Calculated properties

## amorphous InGaZnO4 (cooled at 270 K/ps), H atom (of a hydroxyl; nearest O at 0.977 and 2.14 Å; its O has In at 2.10 Å (which has 6 O), In at 2.13 Å (5 O)) at an O vacancy holding two H (charge +2; as one H on metal and a hydroxyl; the missing O was bonded to 3 Zn; nearest metals Zn at 1.8 Å, Zn at 2.2 Å, Zn at 2.5 Å, Zn at 3.2 Å and In at 3.7 Å)
r2SCAN results
remark: such values missed their lab check, which had only other elements; a learned potential made the glass
C_Q(²H): 0.262 MHz
η$_{Q}$: 0.06